First-principles data

When an O atom (bonded to 1 In and 2 Ga; 3.73 Å from the defect) at an O vacancy holding two H (charge +2; as one H on metal and a hydroxyl; the missing O was bonded to 2 Ga and 2 Zn; nearest metals Ga at 1.8 Å, Ga at 1.9 Å, Zn at 2.6 Å, Zn at 3.4 Å and Zn at 3.6 Å) in low-density a-InGaZnO₄ model with ρ = 5.24 g·cm⁻³ is calculated with r2SCAN (remark: not checked against measurements; a learned potential made the glass; includes a lasting rearrangement of the glass; without the cell's charged background, about 0.2 eV higher per unit of positive charge; with the core hole its sign may differ), the initial-state contribution to the O 1s binding energy shift from the average over O atoms in the defect-free film is 0.39 eV and the initial-state O 1s core-level binding energy shift relative to the same atom in the defect-free structure is 0.18 eV.